Computed values

With r2SCAN+U+rVV10, we obtain for KGdCuO<sub>3</sub> (space group No. 12) a total magnetic moment per atom of 0.00 μB/atom.